DFT results

mBEEF run on silicon disulfide (SiS2), Ga-for-Si substitution (Ga(Si)) in a sheet, 11.1% Ga doping finished: E_vac − EF = 6.8 eV